First-principles data

## Ga-doped orthorhombic Pbcn HfO₂ with 18.8% of cation sites doped and charge-compensating O vacancies on 4.69% of O sites, stress-free, Hf₂₆Ga₆O₆₁ SQS supercell, one configuration
DFT-PBEsol results
remark: not checked against measurements
relative energy (polar Pca2_1 phase = 0): 22.7 meV per formula unit

## Y/Nb co-doped tetragonal HfO₂ (P42/nmc) with 6.25% Y and 6.25% Nb on the cation sites, stress-free, Hf₂₈Y₂Nb₂O₆₄ SQS supercell, one configuration
DFT (LDA) results
remark: the same calculation in r2SCAN+rVV10 missed its lab check
relative energy (polar Pca2_1 phase = 0): 43.3 meV per formula unit